[hybrid DFT (HSE06)] LiCd2GaS4 (I-4, no. 82): cell length a = 5.643 Å, lattice constant c = 11.34 Å, calculated density = 3.952 g/cc, mean nearest-neighbour distance = 2.371 Å, minimum first-shell distance around S = 2.290 Å, longest S bond length in the first coordination shell = 2.559 Å
[DFT (PBEsol)] A15 Mo3Ge: bulk modulus = 258 GPa